PbPtSe (space group P213) by r2SCAN with spin-orbit coupling -> Eg (r2SCAN+SOC) 0.00 eV